gas-phase reaction SbH2(NEtMe) → SbH2 + NEtMe
functional: PBE0-D3(BJ)
interatomic distance from antimony to the nitrogen atom of the leaving ligand in the reactant: 2.030 Å
Wiberg-Mayer bond order to the leaving group (total): 0.88
relaxed force constant of the bond that breaks: 253 N/m
net Bader charge on the leaving group in the reactant: -0.50 e
De (frozen fragment geometries): 216 kJ/mol

the gas-phase reaction Sb(NCO)3 → Sb(NCO)2 + NCO
functional: PBE0-D3(BJ)
interatomic distance from antimony to the nitrogen atom of the leaving ligand in the reactant: 2.021 Å
Wiberg-Mayer bond order to the leaving group (total): 0.73
relaxed force constant of the bond that breaks: 246 N/m
net Bader charge on the leaving group in the reactant: -0.63 e
De (frozen fragment geometries): 342 kJ/mol